* Cd₂Zn₅Se₇ (cadmium zinc selenide) in R3m: HSE computed band gap 1.83 eV
* CaMgRh₂C₂ (calcium magnesium rhodium carbide) in Fmmm: HISS computed band gap 0.00 eV
* LaNbS₄ (lanthanum niobium sulfide) in I4₁/a: r²SCAN computed band gap 1.58 eV
* YPd intermetallic in Cmcm, under uniaxial strain of +2.4% in the [010] direction, other dimensions fixed: GGA-PBEsol computed band gap 0.00 eV
* V8NiPd in Cmmm: HSE03 computed band gap 0.00 eV
* ordered ZnS₀.₅Se₀.₅ in I4̄2d, +1% (110) biaxial strain: HSE computed band gap 2.67 eV
* Hg3Zn2Te5 in I-4m2: BEEF-vdW computed band gap 0.00 eV
* InLuZn intermetallic in P6̄2m: HSE computed band gap 0.00 eV
* Mg₄IrAuIn₂ intermetallic in P6̄m2: GGA-PBEsol computed band gap 0.00 eV
* FrCs₃Br₄ (francium cesium bromide) in Cmmm, -2.25% (010) biaxial strain: DD-RSH-CAM computed band gap 7.44 eV
* Ta₂NbAsN₂ in Amm2: HSE computed band gap 0.00 eV
* LaPt₂Ge₂ (lanthanum platinum germanide) in I4/mmm, cell parameters taken from LaNi₂Ge₂: HISS+SOC computed band gap 0.00 eV [measured: unstrained LaPt2Ge2 (P21/c): band gap = 0 eV (a metal, no gap)]
* ordered CuIn₀.₂Al₀.₈ in P4/mmm: GGA-PBEsol computed band gap 0.00 eV
* zirconium silicate in P6₃mc: r²SCAN computed band gap 5.46 eV [measured: ZrSiO4 (amorphous): band gap = 6.0 eV]
* Hf2SnS4TeSe in Cm, +3.38% shear strain between [100] and [010]: DFT-LDA computed band gap 0.00 eV
* ordered TaW₁.₅Mo₀.₅ in Amm2: r2SCAN+SOC computed band gap 0.00 eV
* ordered Ca₂ZnSb₀.₅As₀.₅Bi in Cm: RS-DDH computed band gap 0.62 eV
* HfRuBr6 in P-31m: TPSSh computed band gap 2.62 eV
* AlGeTe₃ in P3̄1m, cell parameters taken from AlSiTe₃: r2SCAN+rVV10+SOC computed band gap 0.96 eV
* Sc₃Bi₂AgSe₈ (scandium bismuth silver selenide) in R3m: HSE computed band gap 1.72 eV
* Bi₂SSe₂ in R3̄m: optB86b-vdW computed band gap 0.19 eV
* B5N4P in I-4, +2.4% uniaxial strain along [001]: HSE computed band gap 4.13 eV
* B₂NP in P3m1, +1% (101̄0) biaxial strain: GFN1-xTB (tight binding) computed band gap 0.97 eV
* Mg2GaPN4 in Pmn21: HSE computed band gap 4.06 eV